[r²SCAN] In8Ga (I4/mmm): stiffness matrix element C11 = 52.4 GPa, stiffness matrix element C12 = 34.7 GPa, stiffness matrix element C13 = 46.2 GPa, stiffness matrix element C33 = 36.5 GPa, stiffness matrix element C44 = 5.0 GPa, stiffness matrix element C66 = 2.0 GPa
[r2SCAN+U] Ba3Fe2InO8 (P-3m1): stiffness matrix element C11 = 150 GPa, stiffness matrix element C12 = 58.4 GPa, stiffness matrix element C13 = 55.9 GPa, stiffness matrix element C33 = 213 GPa, stiffness matrix element C44 = 35.8 GPa, stiffness matrix element C14 = -3.8 GPa
[r²SCAN] BaPd2Ga (R-3m): stiffness matrix element C11 = 102 GPa, stiffness matrix element C12 = 56.8 GPa, stiffness matrix element C13 = 35.7 GPa, stiffness matrix element C33 = 83.3 GPa, stiffness matrix element C44 = 14.0 GPa, stiffness matrix element C14 = 2.4 GPa
[r2SCAN+U] ZnCoP2O7 (P-1): stiffness matrix element C24 = 15.4 GPa, stiffness matrix element C25 = -1.3 GPa, stiffness matrix element C26 = 10.7 GPa, stiffness matrix element C34 = 7.3 GPa, stiffness matrix element C35 = -25.7 GPa, stiffness matrix element C36 = -0.9 GPa
[r²SCAN] Sc2NiCuGa4 (Amm2): stiffness matrix element C44 = 57.8 GPa, stiffness matrix element C55 = 81.3 GPa, stiffness matrix element C66 = 108 GPa
[r²SCAN] Zr2Pd3Au2 (C2/m): stiffness matrix element C46 = 7.6 GPa
[r2SCAN+rVV10] 1T'-tungsten ditelluride (P2_1/m): stiffness matrix element C44 = 19.9 GPa, stiffness matrix element C55 = 1.0 GPa, stiffness matrix element C66 = 54.5 GPa, stiffness matrix element C15 = 1.2 GPa, stiffness matrix element C25 = -0.9 GPa, stiffness matrix element C35 = -0.5 GPa
[r²SCAN] MnFeRh4Ga2 (P4/mmm): stiffness matrix element C11 = 360 GPa, stiffness matrix element C12 = 120 GPa, stiffness matrix element C13 = 153 GPa, stiffness matrix element C33 = 320 GPa, stiffness matrix element C44 = 121 GPa, stiffness matrix element C66 = 84.6 GPa
[r²SCAN] Zr3NiIr2ZnAl2 (Amm2): stiffness matrix element C11 = 183 GPa, stiffness matrix element C12 = 153 GPa, stiffness matrix element C13 = 149 GPa, stiffness matrix element C22 = 238 GPa, stiffness matrix element C23 = 104 GPa, stiffness matrix element C33 = 243 GPa
[r2SCAN+rVV10] Ca2LaHfAs4 (P2/m): stiffness matrix element C46 = 18.3 GPa
[r2SCAN+rVV10] C7H8BNO2 (P2_12_12_1): stiffness matrix element C44 = 9.7 GPa, stiffness matrix element C55 = 16.3 GPa, stiffness matrix element C66 = 10.5 GPa
[r²SCAN] wurtzite-stannite CZTS: stiffness matrix element C44 = 27.3 GPa, stiffness matrix element C55 = 25.3 GPa, stiffness matrix element C66 = 29.4 GPa
[r²SCAN] garnet-type Ca3In2Si3O12: stiffness matrix element C11 = 257 GPa, stiffness matrix element C12 = 86.1 GPa, stiffness matrix element C44 = 62.7 GPa
[r²SCAN] HgZnS2 (Pmn2_1): stiffness matrix element C11 = 94.6 GPa, stiffness matrix element C12 = 56.9 GPa, stiffness matrix element C13 = 41.8 GPa, stiffness matrix element C22 = 107 GPa, stiffness matrix element C23 = 44.4 GPa, stiffness matrix element C33 = 113 GPa
[r²SCAN] FeRh3Al2 (P4/mmm): stiffness matrix element C11 = 333 GPa, stiffness matrix element C12 = 146 GPa, stiffness matrix element C13 = 166 GPa, stiffness matrix element C33 = 321 GPa, stiffness matrix element C44 = 123 GPa, stiffness matrix element C66 = 125 GPa
[r²SCAN] CaYRh4 (F-43m): stiffness matrix element C11 = 216 GPa, stiffness matrix element C12 = 121 GPa, stiffness matrix element C44 = 73.8 GPa
[r2SCAN+rVV10] ZnInAlSe4 (I-4): stiffness matrix element C11 = 63.4 GPa, stiffness matrix element C12 = 38.6 GPa, stiffness matrix element C13 = 32.1 GPa, stiffness matrix element C33 = 62.1 GPa, stiffness matrix element C44 = 32.4 GPa, stiffness matrix element C66 = 39.2 GPa
[r2SCAN+rVV10] C6H6As2Cl4N2 (P-1): stiffness matrix element C45 = 0.1 GPa, stiffness matrix element C46 = 0.8 GPa, stiffness matrix element C56 = -1.7 GPa
[r2SCAN+rVV10] HgBeTe2 (Pmc21): stiffness matrix element C11 = 78.1 GPa, stiffness matrix element C12 = 36.6 GPa, stiffness matrix element C13 = 25.9 GPa, stiffness matrix element C22 = 87.2 GPa, stiffness matrix element C23 = 31.2 GPa, stiffness matrix element C33 = 106 GPa
[r²SCAN] SrCa2Si3O9 (P-1): stiffness matrix element C44 = 36.9 GPa, stiffness matrix element C55 = 42.3 GPa, stiffness matrix element C66 = 51.1 GPa, stiffness matrix element C14 = -4.2 GPa, stiffness matrix element C15 = -1.1 GPa, stiffness matrix element C16 = -13.6 GPa
[r²SCAN] CsH3P2O6 (P-1): stiffness matrix element C44 = 5.3 GPa, stiffness matrix element C55 = 10.0 GPa, stiffness matrix element C66 = 13.3 GPa, stiffness matrix element C14 = 1.7 GPa, stiffness matrix element C15 = -6.0 GPa, stiffness matrix element C16 = -1.0 GPa
[r²SCAN] CaY2PdO6 (P2_1/c): stiffness matrix element C11 = 247 GPa, stiffness matrix element C12 = 125 GPa, stiffness matrix element C13 = 93.1 GPa, stiffness matrix element C22 = 270 GPa, stiffness matrix element C23 = 102 GPa, stiffness matrix element C33 = 195 GPa
[r2SCAN+rVV10] C4H5O3F3 (P-1): stiffness matrix element C11 = 63.6 GPa, stiffness matrix element C12 = 10.9 GPa, stiffness matrix element C13 = 0.4 GPa, stiffness matrix element C22 = 18.0 GPa, stiffness matrix element C23 = 8.0 GPa, stiffness matrix element C33 = 23.5 GPa
[r2SCAN+U] CoMn2(PO4)3 (P-1): stiffness matrix element C24 = -6.8 GPa, stiffness matrix element C25 = 16.8 GPa, stiffness matrix element C26 = -7.1 GPa, stiffness matrix element C34 = -5.7 GPa, stiffness matrix element C35 = 15.3 GPa, stiffness matrix element C36 = 4.3 GPa
[r²SCAN] Ba2AgZn2 (C2/m): stiffness matrix element C44 = 7.5 GPa, stiffness matrix element C55 = 9.2 GPa, stiffness matrix element C66 = 8.4 GPa, stiffness matrix element C15 = -2.6 GPa, stiffness matrix element C25 = -1.4 GPa, stiffness matrix element C35 = -3.9 GPa
[r2SCAN+rVV10] C8H8ClCuN2 (P-1): stiffness matrix element C24 = 4.4 GPa, stiffness matrix element C25 = 4.9 GPa, stiffness matrix element C26 = 10.9 GPa, stiffness matrix element C34 = -0.7 GPa, stiffness matrix element C35 = 0.7 GPa, stiffness matrix element C36 = 0.6 GPa
[r2SCAN+U] SrVF6 (P-1): stiffness matrix element C24 = 1.9 GPa, stiffness matrix element C25 = 7.5 GPa, stiffness matrix element C26 = 1.2 GPa, stiffness matrix element C34 = 6.1 GPa, stiffness matrix element C35 = 4.4 GPa, stiffness matrix element C36 = 3.6 GPa
[r²SCAN] SrRh6SiP3 (P-6m2): stiffness matrix element C11 = 331 GPa, stiffness matrix element C12 = 122 GPa, stiffness matrix element C13 = 161 GPa, stiffness matrix element C33 = 290 GPa, stiffness matrix element C44 = 49.8 GPa
[r²SCAN] TlV5S8 (Cm): stiffness matrix element C11 = 115 GPa, stiffness matrix element C12 = 34.8 GPa, stiffness matrix element C13 = 39.4 GPa, stiffness matrix element C22 = 145 GPa, stiffness matrix element C23 = 40.8 GPa, stiffness matrix element C33 = 115 GPa
[r²SCAN] Na3Sc(BO3)2 (P21/c): stiffness matrix element C11 = 195 GPa, stiffness matrix element C12 = 80.5 GPa, stiffness matrix element C13 = 42.2 GPa, stiffness matrix element C22 = 245 GPa, stiffness matrix element C23 = 53.2 GPa, stiffness matrix element C33 = 98.0 GPa
[r²SCAN] TiMo3Fe8 (P3m1): stiffness matrix element C11 = 328 GPa, stiffness matrix element C12 = 109 GPa, stiffness matrix element C13 = 106 GPa, stiffness matrix element C33 = 343 GPa, stiffness matrix element C44 = 93.3 GPa, stiffness matrix element C14 = 4.1 GPa
[r²SCAN] Zr2Mn2Sn (Cmmm): stiffness matrix element C44 = 42.5 GPa, stiffness matrix element C55 = 54.3 GPa, stiffness matrix element C66 = 61.9 GPa